First-principles data

aqueous-phase Si–H bond scission by HF in the native silicon oxide model cluster Si(OSiH3)3-H (1 M etchant, 3 more waters treated explicitly, associative channel) was studied in LC-ωPBE-D3(BJ)/SMD//B3LYP-D4 (remark: this method missed its lab check), where its overall free-energy barrier ΔG‡ (25 °C, largest climb from the reactants or any earlier minimum) equals 85.3 kJ mol⁻¹ and its log10(k_Eyring/s⁻¹) per bond at 25 °C with 1 mol/L etchant equals -2.1.
Within ωB97M-V//ωB97X-D3(BJ), the gas-phase ion-pair formation e⁻ + SiH2(nBu) → SiH(nBu)⁺ + H⁻ + e⁻ (remark: not checked against measurements) is found to have a 0 K thermochemical threshold energy of 9.52 eV.
a 180° wall with an (010) wall plane in the polar o-phase (Pca2_1) of HfO2 (under +1% biaxial strain in the plane perpendicular to the polar axis, tetragonal pattern retained, polar layers displaced by ½ unit cell) was studied in HSE06 on r2SCAN+rVV10 geometries (remark: not checked against measurements), where its domain wall formation energy per unit area equals 310.5 mJ/m².
gaseous Al(O)H (name: hydridooxoaluminium) was studied in ωB97M-V//ωB97X-D3(BJ), where its Al 3p component of the MO hosting the attached electron after geometry relaxation of the anion equals 33 %, its Al 3s component of the MO hosting the attached electron after geometry relaxation of the anion equals 28 %, its O 2p component of the MO hosting the attached electron after geometry relaxation of the anion equals 18 %, its H 1s component of the MO hosting the attached electron after geometry relaxation of the anion equals 11 %, its fraction of the relaxed anion's excess-electron orbital outside the occupied free-atom shells equals 10 % and its RMS radius of the excess-electron orbital in the relaxed anion equals 2.1 angstrom.
gaseous GeH2(iPr) (name: dihydrido(isopropyl)germanium) was studied in r2SCAN-D4//ωB97X-D3(BJ) (remark: not checked against measurements), where its vertical ionization energy equals 8.01 eV, its adiabatic ionization potential equals 7.13 eV, its EA_vert equals 0.81 eV, its EA_adiab equals 1.46 eV and its anion vertical electron detachment energy (VEDE) equals 1.91 eV.
Within DD-RSH-CAM, a Ta-for-Al substitution (TaAl) in CuAu-ordered Ga0.5Al0.5As [No. 115] (ordered alloy) is found to have a zero-phonon transition energy for electron capture by the q = +1 defect of 1.20 eV, a relaxation energy for electron capture in charge state +1 of 0.11 eV, a peak emission energy Eem for electron capture at charge +1 (if radiative) of 1.10 eV and an emission FWHM at 300 K for electron capture in charge state +1 of 0.17 eV.
Within r2SCAN+rVV10, the reaction GeH3SiH3(g) → GeH3* + SiH3* (dissociative adsorption) at two neighbouring rebonded atoms at a step's foot (bare Si and bare Si) on otherwise hydrogen-covered silicon (001)-(2×1) surface with SB steps in the rebonded configuration (4.73 nm² slab cell) (remark: this method missed its lab check on barriers; other bonds change too; the product isn't quite the equation's) is found to have a reverse activation energy of 1.12 eV.
Si-Si scission by H3PO4(aq) (Si model cluster: SiH(SiH3)2-SiH3) (3 more waters included explicitly, 1 mol dm⁻³ etchant, proceeds directly with no adduct) was studied in r2SCAN-D4/SMD//B3LYP-D4 (remark: this method missed its lab check), where its overall free-energy barrier ΔG‡ (25 °C, largest climb from the reactants or any earlier minimum) equals 145.3 kJ mol⁻¹ and its log10(k_Eyring/s⁻¹) per bond at 25 °C with 1 mol/L etchant equals -12.7.
Bis(tert-butylimido)bis(dimethylamido)molybdenum adsorbed on a full inhibitor layer of butylphosphonic acid (bound by BuPO3H2 → PC4H10O3* + ½ H2; 5.4 per nm²) on bare tungsten(110) (lateral cell area: 1.48 nm²) was studied in r2SCAN+rVV10 (remark: the reference layer relaxed to a lower form), where its d_min(H_molecule–H_inhibitor) equals 2.27 angstrom, its elevation of the precursor's Mo above the highest non-hydrogen atom of the undisturbed layer equals 3.3 angstrom and its net Bader charge on the adsorbed molecule equals 0.01 e.
Within ωB97M-V//ωB97X-D3(BJ), the reaction MoO2Cl(OH)⁺(g) → MoO2Cl⁺(g) + OH(g) (remark: not checked against measurements) is found to have an energy change on dissociation at 0 K of 2.67 eV.
H_i near the SiO2/Si(001) interface in model 2 (d = 5.3 Å from interface 1 into a-SiO2, bonding: 1 O (q = +1), 1 Si (q = -1)) was studied in DFT-r2SCAN (remark: one site in one model; its depth differs with its charge; the same calculation in HSE06 missed its lab check), where its effective electron correlation energy, U_eff, of the defect in charge state 0 equals -0.98 eV.
Within RPBE, diffusion of interstitial C in body-centered cubic molybdenum (path: the lowest for long-range travel) (remark: the same calculation in PBEsol missed its lab check) is found to have a minimum eigenvalue of ΔPij = Pij(saddle) − ⟨Pij(ground state)⟩, averaged over orientations, P being the elastic dipole tensor (positive for expansion) of -6.9 eV, a middle eigenvalue of ΔP = P_saddle − ⟨P_ground state⟩, with ⟨ ⟩ the average over orientations (positive for lattice expansion) of 6.1 eV and a ΔP_max, largest principal elastic dipole of the transition state after subtracting the orientation-averaged ground-state dipole (positive for dilatation of the crystal) of 6.1 eV.
Within r2SCAN+rVV10 on r2SCAN geometries, one impact of a neutral 56 eV Ar atom on graphite(0001) surface (incident along the normal, aimed at a point 0.1 Å from the highest C atom, on a line that passes 0.10 Å from C at the top and 1.36 Å from C at the top, slab at 0 K, at the moment of the greatest force on the projectile) (remark: not checked against measurements; one trajectory, not a mean) is found to have a potential energy change ΔE_pot from the resting slab and far-off projectile of 23.89 eV.
Within r2SCAN with half a core hole, an O atom (neighbours Ga at 1.95 Å (which has 3 O), In at 2.23 Å (6 O), In at 2.23 Å (6 O), In at 2.37 Å (6 O); 2.6 Å from the defect) at an O vacancy (charge 0; the missing O was bonded to 1 In and 2 Ga; nearest metals Ga at 1.7 Å, Ga at 1.7 Å, In at 2.5 Å, In at 2.9 Å and Ga at 3.2 Å) in a-InGaO (In:Ga = 1:1) (broadening = 1 eV, energy calibrated to expt. ZnO peak) (remark: such values missed their lab check; a learned potential made the glass) is found to have an O K-edge absorption onset at a cross section of 0.25 Mb of 531.55 eV, a centre of gravity of the oxygen K-edge X-ray absorption spectrum over 528–548 eV of 538.01 eV, an O K-edge NEXAFS peak position (1st of 2) of 533.1 eV and an energy position of oxygen K-edge XANES peak 2 of 2 of 538.7 eV.
A Cl atom (in CHCl2HfO2; bonded to Hf; one of 2 alike) of the adsorbed product of the step O-HfCl3* + HCOOH → O-HfCl2(O2CH)* + HCl (earlier: HfCl4 binds at O-H and loses Cl as HCl) on hydroxylated α-cristobalite SiO2(101) (single silanols, 4.9 OH/nm²) (adsorption density 0.61 nm⁻²) was studied in r2SCAN+rVV10 (remark: the product may have lower forms), where its r(Cl-Hf) equals 2.33 angstrom and its height along the surface normal, measured from the adsorbate-free slab's topmost heavy atom equals 2.8 angstrom.
Migration of the N_{O}–V_{O} pair in rhombohedral perovskite lanthanum aluminum oxide (path: the lowest for long-range travel, charge +1) was studied in DFT-HSE06 (remark: rough, as the host's stress is far from linear; a rival form or path lies close; an unconfirmed saddle; not checked against measurements), where its minimum eigenvalue of ΔPij = Pij(saddle) − ⟨Pij(ground state)⟩, averaged over orientations, P being the elastic dipole tensor (positive for expansion) equals -3.8 eV, its middle eigenvalue of ΔP = P_saddle − ⟨P_ground state⟩, with ⟨ ⟩ the average over orientations (positive for lattice expansion) equals 7.2 eV and its ΔP_max, largest principal elastic dipole of the transition state after subtracting the orientation-averaged ground-state dipole (positive for dilatation of the crystal) equals 11.3 eV.